Simulation summary

According to PBEsol on HSE06 geometries, the (Si(Hf)–Hᵢ) defect complex in ZrHfO₄ in No. 7 (polar orthorhombic phase, Hf and Zr in alternate (001) planes, charge 0, spin 1/2, about C1 symmetry, nucleus: H with 1 O at 1.00 Å, part of the defect, 1.89 Å from the atom with the most spin) (remark: this charge is never the stable one) has an isotropic ¹H HFCC a_iso of 17.9 MHz, a ¹H anisotropic hyperfine constant b (A∥ = a + 2b) of 31.8 MHz and a Voronoi atomic spin population ρ of 0.209 electrons.

According to transition-state theory on r2SCAN+rVV10 with PBEsol's prefactor, an isolated Ag adatom on Rh(111) under 1.5% biaxial tensile strain (remark: not checked against measurements; the slab's magnetism may be an artefact; only a scale, as the barrier is under 3 kT) has a Γ_hop per path in the easiest direction at 100 °C of 8e+10 s⁻¹, a Γ_hop per path in the easiest direction at 250 °C of 1.8e+11 s⁻¹ and a Γ_hop per path in the easiest direction at 400 °C of 2.8e+11 s⁻¹.

According to harmonic transition-state theory on rev-vdW-DF2, the surface reaction SiHCl₃_ad → SiHCl₂_ad + Cl_ad on Si-terminated MoSi₂(112) (tetragonal phase) in the presence of 12.1 coadsorbed O per nm² (surface cell area 1.24 nm²) (remark: this method missed its lab check on clean surfaces' barriers; the surface itself rearranges; the layer has a lower arrangement that the search missed; may include a further rebuilding of the surface; the barrier may be too low, as DFT didn't follow the whole path) has a log10 of the forward rate constant in s⁻¹ at 200 °C of -0.7, a log10 of the forward rate constant in s⁻¹ at 300 °C of 1.6, a log10 of the forward rate constant in s⁻¹ at 400 °C of 3.2 and a 300 °C reverse rate constant per site at unit coverages, log10(k/s⁻¹) of 1.2.

At the RPBE on r2SCAN geometries level, Cr on Al's site in Ni2Al3 in P-3m1 (the lowest of the inequivalent sites) (remark: not checked against measurements) shows a solution energy of Cr relative to bulk Cr and bulk Al of 1.86 eV.